Calculated properties

## V2SiP2S2 (No. 187)
PET-MAD-S 1.6 (machine-learned potential) results
cell volume per atom: 16.4 Å^3/atom